DFT results

gaseous Hf(NHMe)(NMe2)3⁻, doublet, anion of: tris(dimethylamido)(methylamido)hafnium; ωB97X-D3(BJ) (remark: the ion is at best metastable); lowest Hirshfeld spin population on one dimethylamido ligand: 0.03; highest Hirshfeld spin population on one dimethylamido ligand: 0.12